Simulation summary

PW91 run on MnNiAlSn in F-43m finished: magnetic moment per atom = 0.92 μB per atom
PBE run on tetragonal Co2SrAs2 in No. 139 finished: density of states within about 0.2 eV of the Fermi energy = 0.685 states/eV per atom, spin polarization ratio near the Fermi energy = 29.22 %, maximum local spin moment = 0.452 μ_B
PBEsol run on Mg3ScGaO6 in R3m, +2.25% shear strain between [1-100] and [0001] finished: directionally averaged hole effective mass (harmonic mean) = 1.211 m_0, elastic strain energy = 1.019 meV atom⁻¹, tangential stress = 1.251 GPa
PBEsol run on tetragonal TiSnSr2O6 in No. 123, P4/mmm symmetry prior to optimization finished: formation enthalpy = -2.79 eV per atom